bulk solid phase of SnF₄ [I4/mmm], etch reaction SnF4(s) + CO(g) → SnF4(CO)(g) / RPBE//r2SCAN+rVV10 (remark: only r2SCAN+rVV10 has a lab check's verdict) / overall reaction energy per atom removed 0.21 eV
GaF₃(011̄2) surface at a six-coordinate site, reaction Ga* + 3 F* + SiBr4(g) → Ga vacancy + GaF2Br(g) + SiFBr3(g) at a top Ga atom (originally bonded to 6 F), cell area 2.01 nm² / r2SCAN+rVV10 (remark: this method missed its lab check on which materials etch) / overall reaction energy per atom removed 3.55 eV